scalar-relativistic r2SCAN gives an isolated neutral Br–Y atom pair (pair energy minus the sum of the isolated-atom energies, lowest state found) (remark: not checked against measurements) an interatomic potential at 0.3 Å of 8666.0 eV, an interatomic potential at 0.35 Å of 5839.1 eV, an interatomic potential at 0.4 Å of 4043.5 eV, an interatomic potential at 0.45 Å of 2919.2 eV, an interatomic potential at 0.5 Å of 2169.7 eV and an interatomic potential at 0.6 Å of 1158.9 eV.
scalar-relativistic ωB97M-V predicts that an isolated neutral Sb–Re atom pair (pair energy minus the sum of the isolated-atom energies, lowest state found) (remark: not checked against measurements) has an interatomic potential at 0.9 Å of 468.7 eV and an interatomic potential at 1 Å of 298.0 eV.
scalar-relativistic CCSD(T) predicts that an isolated neutral Ca–Sb atom pair (pair energy minus the sum of the isolated-atom energies, lowest state found) (remark: not checked against measurements) has an interatomic potential at 1.2 Å of 82.21 eV, an interatomic potential at 1.3 Å of 56.55 eV, an interatomic potential at 1.4 Å of 38.75 eV, an interatomic potential at 1.5 Å of 26.75 eV, an interatomic potential at 1.6 Å of 18.64 eV and an interatomic potential at 1.8 Å of 9.227 eV.
scalar-relativistic MP2 gives an isolated pair of neutral Sr and Pb atoms (lowest electronic state found, relative to the separate atoms) (remark: not checked against measurements; lacks spin-orbit coupling, which matters here) an interatomic potential at 1.1 Å of 187.7 eV, an interatomic potential at 1.2 Å of 126.5 eV, an interatomic potential at 1.3 Å of 86.73 eV, an interatomic potential at 1.4 Å of 60.17 eV, an interatomic potential at 1.5 Å of 42.06 eV and an interatomic potential at 1.6 Å of 29.53 eV.
scalar-relativistic CCSD(T) predicts that an isolated pair of neutral H and Fe atoms (lowest electronic state found, relative to the separate atoms) (remark: not checked against measurements) has an interatomic potential at 0.6 Å of 33.48 eV, an interatomic potential at 0.7 Å of 18.92 eV, an interatomic potential at 0.8 Å of 10.65 eV, an interatomic potential at 0.9 Å of 5.655 eV and an interatomic potential at 1 Å of 2.610 eV.
scalar-relativistic LDA predicts that an isolated neutral Be–Br atom pair (pair energy minus the sum of the isolated-atom energies, lowest state found) (remark: not checked against measurements) has an interatomic potential at 0.35 Å of 851.1 eV, an interatomic potential at 0.4 Å of 618.8 eV, an interatomic potential at 0.45 Å of 452.0 eV, an interatomic potential at 0.5 Å of 333.7 eV, an interatomic potential at 0.6 Å of 190.9 eV and an interatomic potential at 0.7 Å of 116.8 eV.
scalar-relativistic ωB97M-V predicts that an isolated neutral Ar–Cu atom pair (pair energy minus the sum of the isolated-atom energies, lowest state found) (remark: not checked against measurements) has an interatomic potential at 1.8 Å of 2.050 eV, an interatomic potential at 2 Å of 0.902 eV, an interatomic potential at 2.2 Å of 0.435 eV, an interatomic potential at 2.4 Å of 0.227 eV, an interatomic potential at 2.6 Å of 0.121 eV and an interatomic potential at 2.8 Å of 0.062 eV.
scalar-relativistic ωB97M-V gives an isolated neutral Ni–Zn atom pair (pair energy minus the sum of the isolated-atom energies, lowest state found) (remark: not checked against measurements) an interatomic potential at 2 Å of 0.186 eV and an interatomic potential at 2.2 Å of -0.350 eV.
scalar-relativistic r2SCAN gives an isolated neutral Pd–Bi atom pair (pair energy minus the sum of the isolated-atom energies, lowest state found) (remark: not checked against measurements; lacks spin-orbit coupling, which matters here) an interatomic potential at 1.2 Å of 137.6 eV, an interatomic potential at 1.3 Å of 88.75 eV, an interatomic potential at 1.4 Å of 56.61 eV, an interatomic potential at 1.5 Å of 35.78 eV, an interatomic potential at 1.6 Å of 22.22 eV and an interatomic potential at 1.8 Å of 7.426 eV.
scalar-relativistic CCSD(T) gives an isolated neutral Mg–V atom pair (pair energy minus the sum of the isolated-atom energies, lowest state found) (remark: not checked against measurements) an interatomic potential at 2.2 Å of 0.701 eV, an interatomic potential at 2.4 Å of 0.163 eV and an interatomic potential at 2.6 Å of -0.061 eV.
scalar-relativistic LDA gives an isolated neutral H–Sr atom pair (pair energy minus the sum of the isolated-atom energies, lowest state found) (remark: not checked against measurements) an interatomic potential at 1.2 Å of 4.530 eV, an interatomic potential at 1.3 Å of 2.522 eV, an interatomic potential at 1.4 Å of 1.061 eV, an interatomic potential at 1.5 Å of 0.001 eV and an interatomic potential at 1.6 Å of -0.756 eV.
scalar-relativistic MP2 predicts that an isolated neutral Ne–Xe atom pair (pair energy minus the sum of the isolated-atom energies, lowest state found) (remark: the same calculation in r2SCAN missed its lab check on noble gases' repulsion below 80 eV; less sure, as one determinant describes the pair poorly) has an interatomic potential at 0.45 Å of 1424.4 eV.
scalar-relativistic r2SCAN predicts that an isolated neutral S–V atom pair (pair energy minus the sum of the isolated-atom energies, lowest state found) (remark: not checked against measurements; r2SCAN's free V atom has a configuration that isn't the lowest in CCSD(T)) has an interatomic potential at 1.4 Å of 8.140 eV, an interatomic potential at 1.5 Å of 3.106 eV, an interatomic potential at 1.6 Å of -0.248 eV and an interatomic potential at 1.8 Å of -3.680 eV.
scalar-relativistic LDA predicts that an isolated neutral S–Mo atom pair (pair energy minus the sum of the isolated-atom energies, lowest state found) (remark: not checked against measurements) has an interatomic potential at 1.8 Å of -3.567 eV and an interatomic potential at 2 Å of -5.017 eV.
scalar-relativistic Hartree-Fock predicts that an isolated neutral Se–Sb atom pair (pair energy minus the sum of the isolated-atom energies, lowest state found) (remark: not checked against measurements) has an interatomic potential at 1.3 Å of 58.91 eV, an interatomic potential at 1.4 Å of 39.40 eV, an interatomic potential at 1.5 Å of 25.93 eV, an interatomic potential at 1.6 Å of 16.59 eV, an interatomic potential at 1.8 Å of 5.814 eV and an interatomic potential at 2 Å of 1.160 eV.
scalar-relativistic LDA predicts that an isolated neutral Li–Cr atom pair (pair energy minus the sum of the isolated-atom energies, lowest state found) (remark: not checked against measurements) has an interatomic potential at 0.07 Å of 9104.9 eV, an interatomic potential at 0.1 Å of 5378.6 eV, an interatomic potential at 0.125 Å of 3788.0 eV, an interatomic potential at 0.15 Å of 2805.3 eV, an interatomic potential at 0.2 Å of 1675.2 eV and an interatomic potential at 0.25 Å of 1060.8 eV.
scalar-relativistic r2SCAN gives an isolated neutral Be–Se atom pair (pair energy minus the sum of the isolated-atom energies, lowest state found) (remark: not checked against measurements) an interatomic potential at 0.1 Å of 9496.6 eV, an interatomic potential at 0.125 Å of 6585.7 eV, an interatomic potential at 0.15 Å of 4762.5 eV, an interatomic potential at 0.2 Å of 2711.7 eV, an interatomic potential at 0.25 Å of 1693.6 eV and an interatomic potential at 0.3 Å of 1141.4 eV.
scalar-relativistic LDA predicts that an isolated pair of neutral N and Sn atoms (lowest electronic state found, relative to the separate atoms) (remark: not checked against measurements) has an interatomic potential at 1.6 Å of -2.667 eV and an interatomic potential at 1.8 Å of -4.095 eV.
scalar-relativistic MP2 gives an isolated neutral Sr–Y atom pair (pair energy minus the sum of the isolated-atom energies, lowest state found) (remark: not checked against measurements) an interatomic potential at 0.3 Å of 9326.1 eV, an interatomic potential at 0.35 Å of 6218.2 eV, an interatomic potential at 0.6 Å of 1244.4 eV, an interatomic potential at 0.7 Å of 741.1 eV, an interatomic potential at 0.8 Å of 472.2 eV and an interatomic potential at 0.9 Å of 311.1 eV.
scalar-relativistic LDA predicts that an isolated neutral As–Pt atom pair (pair energy minus the sum of the isolated-atom energies, lowest state found) (remark: not checked against measurements; lacks spin-orbit coupling, which matters here) has an interatomic potential at 1.1 Å of 123.0 eV, an interatomic potential at 1.2 Å of 74.30 eV, an interatomic potential at 1.3 Å of 43.88 eV, an interatomic potential at 1.4 Å of 24.75 eV, an interatomic potential at 1.5 Å of 12.66 eV and an interatomic potential at 1.6 Å of 5.051 eV.
scalar-relativistic PBE0 predicts that an isolated pair of neutral B and Ta atoms (lowest electronic state found, relative to the separate atoms) (remark: not checked against measurements) has an interatomic potential at 0.45 Å of 780.9 eV, an interatomic potential at 0.5 Å of 568.3 eV and an interatomic potential at 0.6 Å of 318.6 eV.
scalar-relativistic ωB97M-V gives an isolated neutral Ni–Au atom pair (pair energy minus the sum of the isolated-atom energies, lowest state found) (remark: not checked against measurements) an interatomic potential at 1.4 Å of 26.43 eV, an interatomic potential at 1.5 Å of 16.20 eV, an interatomic potential at 1.6 Å of 9.468 eV, an interatomic potential at 1.8 Å of 2.194 eV, an interatomic potential at 2 Å of -0.805 eV and an interatomic potential at 2.2 Å of -1.913 eV.
scalar-relativistic MP2 gives an isolated neutral F–Se atom pair (pair energy minus the sum of the isolated-atom energies, lowest state found) (remark: not checked against measurements) an interatomic potential at 0.45 Å of 847.3 eV, an interatomic potential at 0.5 Å of 623.6 eV, an interatomic potential at 0.6 Å of 360.6 eV, an interatomic potential at 0.7 Å of 215.8 eV, an interatomic potential at 0.8 Å of 125.5 eV and an interatomic potential at 0.9 Å of 70.77 eV.
scalar-relativistic PBE0 gives an isolated neutral C–Cu atom pair (pair energy minus the sum of the isolated-atom energies, lowest state found) (remark: not checked against measurements) an interatomic potential at 0.9 Å of 33.92 eV, an interatomic potential at 1 Å of 19.73 eV, an interatomic potential at 1.1 Å of 10.92 eV, an interatomic potential at 1.2 Å of 5.370 eV, an interatomic potential at 1.3 Å of 1.905 eV and an interatomic potential at 1.4 Å of -0.194 eV.
scalar-relativistic PBE0 predicts that an isolated pair of neutral N and As atoms (lowest electronic state found, relative to the separate atoms) (remark: not checked against measurements) has an interatomic potential at 0.4 Å of 920.3 eV, an interatomic potential at 0.45 Å of 654.7 eV, an interatomic potential at 0.5 Å of 477.0 eV, an interatomic potential at 0.6 Å of 269.2 eV, an interatomic potential at 0.7 Å of 162.2 eV and an interatomic potential at 0.8 Å of 99.42 eV.
scalar-relativistic ωB97M-V predicts that an isolated pair of neutral Br and In atoms (lowest electronic state found, relative to the separate atoms) (remark: not checked against measurements) has an interatomic potential at 0.3 Å of 10265.6 eV, an interatomic potential at 0.35 Å of 6957.9 eV, an interatomic potential at 0.4 Å of 4930.5 eV, an interatomic potential at 0.45 Å of 3471.4 eV, an interatomic potential at 0.5 Å of 2500.8 eV and an interatomic potential at 0.6 Å of 1410.0 eV.
scalar-relativistic ωB97M-V predicts that an isolated neutral Ag–I atom pair (pair energy minus the sum of the isolated-atom energies, lowest state found) (remark: not checked against measurements) has an interatomic potential at 2.4 Å of -2.579 eV.
scalar-relativistic ωB97M-V gives an isolated pair of neutral Lu and Bi atoms (lowest electronic state found, relative to the separate atoms) (remark: not checked against measurements) an interatomic potential at 1 Å of 341.0 eV and an interatomic potential at 1.1 Å of 220.7 eV.
scalar-relativistic Hartree-Fock predicts that an isolated pair of neutral Al and La atoms (lowest electronic state found, relative to the separate atoms) (remark: not checked against measurements) has an interatomic potential at 1.2 Å of 72.83 eV, an interatomic potential at 1.3 Å of 51.75 eV, an interatomic potential at 1.4 Å of 35.87 eV, an interatomic potential at 1.5 Å of 24.76 eV, an interatomic potential at 1.6 Å of 17.10 eV and an interatomic potential at 1.8 Å of 8.296 eV.
scalar-relativistic MP2 gives an isolated neutral Cd–La atom pair (pair energy minus the sum of the isolated-atom energies, lowest state found) (remark: not checked against measurements; less sure, as one determinant describes the pair poorly) an interatomic potential at 2.2 Å of 3.216 eV.
scalar-relativistic CCSD(T) gives an isolated pair of neutral He and W atoms (lowest electronic state found, relative to the separate atoms) (remark: not checked against measurements) an interatomic potential at 0.35 Å of 671.1 eV, an interatomic potential at 0.4 Å of 474.6 eV, an interatomic potential at 0.45 Å of 342.5 eV and an interatomic potential at 0.5 Å of 251.2 eV.
scalar-relativistic CCSD(T) predicts that an isolated neutral Cu–Sr atom pair (pair energy minus the sum of the isolated-atom energies, lowest state found) (remark: not checked against measurements) has an interatomic potential at 0.8 Å of 312.2 eV, an interatomic potential at 0.9 Å of 185.2 eV, an interatomic potential at 1 Å of 114.5 eV, an interatomic potential at 1.5 Å of 12.81 eV, an interatomic potential at 1.6 Å of 8.354 eV and an interatomic potential at 1.8 Å of 3.456 eV.